{"formula": "RuPt₂Al₄", "sg": "R3̄m", "case": "under uniaxial strain of -1% in the [0001] direction", "xc": "HSE06", "density of states within about 0.2 eV of the Fermi level [states/eV per atom]": 0.211, "energy relative to the unstrained cell [meV/atom]": 1.237, "uniaxial stress, positive in tension [GPa]": -2.665}
{"formula": "ordered Hf₀.₅Zr₀.₅B", "sg": "P4/mmm", "case": "lattice parameters set to HfZrC₂ values", "xc": "r²SCAN", "density of states within about 0.2 eV of the Fermi level [states/eV per atom]": 0.472, "mean Fermi velocity [10⁵ m/s]": 7.482}